With DFT (PBEsol), we obtain for a Sn substitutional on Ge in Cu7Ge (Fm-3m, no. 225) (1-in-4 replacement) a substitution energy of 0.3 eV. Calculations on the neutral Zn vacancy in PtZn3 (Pm-3m, no. 221) (Zn-rich environment, 32 atoms per supercell) with DFT (PBEsol) yield a formation energy of 0.9 eV. With r2SCAN meta-GGA, we obtain for a Li5ReN4(010) slab (Pmmn, no. 59) (10.0 Å thick film) an E_vac − E_CBM of 1.4 eV. With MACE-MPA-0 (machine-learned potential), we obtain for the (11-20) surface of Ru2CoNi (R-3m) (5.2 Å film) a specific surface energy of 2.4 J/m^2. Calculations on a Sc substitutional on Ca in Ca4GeP (P4/mmm, no. 123) (1-in-16 replacement) with HSE06 hybrid DFT yield an electronic DOS in a window of about ±0.4 eV centered on the Fermi energy of 0.353 states/eV per atom. With PBEsol+DMFT, we obtain for Ti3GaO (Cmcm, no. 63) a highest long-lived on-site d-electron moment in the paramagnetic (PM) phase of 0.183 Bohr magnetons, an instantaneous d-shell moment (maximum over sites) of 1.614 Bohr magnetons and a m*/m_band of 1.250. With DFT-LDA, we obtain for a neutral Y interstitial in Y3PtAuAgIn3 (P3) (27-atom cell, from the pure elements) (remark: doubtful: it includes the strain energy of another functional's geometry) a formation energy of 2.4 eV. With rev-vdW-DF2, we obtain for a Sn substitutional on Al in LuIrAl (P-62m, no. 189) (with 16.7% tin) an electronic DOS in a window of about ±0.4 eV centered on the Fermi energy of 0.602 states/eV per atom. Calculations on a (100) film of Pd5Ni7 (about 12 Å thick ({10-12} on the underlying hexagonal axes)) with HSE06 hybrid DFT yield a theoretical band gap Eg of 0.0 eV. Calculations on Au6AgIn3 (P21/m) with optB86b-vdW (remark: doubtful: it includes the strain energy of another functional's geometry) yield an E_f of -0.1 eV/atom. Calculations on Na6P2SbSe7 (R3m, no. 160) (large pair separation) with HSE12s (remark: doubtful: it includes the strain energy of another functional's geometry) yield a pair association energy (negative favors association) of -0.175 eV. Calculations on an Al substitutional on In in wolframite InTaO4 (1-in-8 replacement) with r2SCAN+D3(BJ) (remark: doubtful: it includes the strain energy of another functional's geometry) yield a substitution energy of -2.8 eV.